Q: What does DFT (PBEsol) give for TiCo4Al3 (space group I4/mmm) (remark: without LO-TO splitting)?
A: The highest phonon wavenumber at q = 0 (without LO–TO splitting) is 386 cm⁻¹.

Q: What does DFT (r2SCAN) give for Rb2TlInBr4 (rubidium thallium indium bromide) (space group P2/m) (on the lattice of K2TlInBr4) (remark: without LO-TO splitting)?
A: The highest phonon wavenumber at q = 0 (without LO–TO splitting) is 104 cm⁻¹.

Q: What does DFT (r2SCAN) give for wurtz-stannite Cu2CdSiS4 (at 7.5 GPa) (remark: without LO-TO splitting)?
A: The highest phonon wavenumber at q = 0 (without LO–TO splitting) is 565 cm⁻¹.

Q: What does DFT (r2SCAN) give for delafossite ScCuO2 (space group R-3m) (+0.5% biaxial strain in the (11-20) plane) (remark: without LO-TO splitting)?
A: The highest phonon wavenumber at q = 0 (without LO–TO splitting) is 691 cm⁻¹.

Q: What does DFT (r2SCAN) give for Ga3SbNAs3 (space group Pmm2) (remark: without LO-TO splitting)?
A: The highest phonon wavenumber at q = 0 (without LO–TO splitting) is 415 cm⁻¹.

Q: What does DFT (PBEsol) give for MgCdGe2P3As (space group P1) (remark: without LO-TO splitting)?
A: The highest phonon wavenumber at q = 0 (without LO–TO splitting) is 375 cm⁻¹.

Q: What does MACE-MPA-0 (machine-learned potential) give for Cs2LaAgBr6 (cesium lanthanum silver bromide) (space group Fm-3m) (remark: without LO-TO splitting)?
A: The highest phonon wavenumber at q = 0 (without LO–TO splitting) is 174 cm⁻¹.

Task: estimate the DFT (PBEsol) result for LaPd2Ag3 (space group P6/mmm) (remark: without LO-TO splitting).
Answer: highest phonon wavenumber at q = 0 (without LO–TO splitting) 253 cm⁻¹

Q: What does PET-MAD-S 1.6 (machine-learned potential) give for Rb2LiAlF6 (rubidium lithium aluminum fluoride) (space group P-3m1) (-2% biaxial strain in the (11-20) plane) (remark: without LO-TO splitting)?
A: The highest phonon wavenumber at q = 0 (without LO–TO splitting) is 746 cm⁻¹.

Q: What does DFT (PBEsol) give for B2 CoZr (remark: not the ground state; without LO-TO splitting)?
A: The highest phonon wavenumber at q = 0 (without LO–TO splitting) is 184 cm⁻¹.

Task: estimate the PET-OMat-S (machine-learned potential) result for Zr4Ga3Si5 (zirconium gallium silicide) (space group Cm) (remark: without LO-TO splitting).
Answer: highest phonon wavenumber at q = 0 (without LO–TO splitting) 343 cm⁻¹

Q: What does PET-OMAD-S (machine-learned potential) give for Mg5Y intermetallic (space group Cmmm) (remark: without LO-TO splitting)?
A: The highest phonon wavenumber at q = 0 (without LO–TO splitting) is 232 cm⁻¹.

Task: estimate the PET-OMat-S (machine-learned potential) result for Mg3Zn2S3Se2 (space group R3m) (remark: without LO-TO splitting).
Answer: highest phonon wavenumber at q = 0 (without LO–TO splitting) 371 cm⁻¹

Task: estimate the DFT (r2SCAN) result for Cd4SSe2Te (space group I-42m) (remark: without LO-TO splitting).
Answer: highest phonon wavenumber at q = 0 (without LO–TO splitting) 262 cm⁻¹

Q: What does MACE-MPA-0 (machine-learned potential) give for MnFeB2 (space group Amm2) (remark: without LO-TO splitting)?
A: The highest phonon wavenumber at q = 0 (without LO–TO splitting) is 729 cm⁻¹.

Q: What does GFN1-xTB (tight binding) give for SnGeSi (space group P3m1) (+2% biaxial strain in the (0001) plane, other dimensions held) (remark: without LO-TO splitting)?
A: The highest phonon wavenumber at q = 0 (without LO–TO splitting) is 420 cm⁻¹.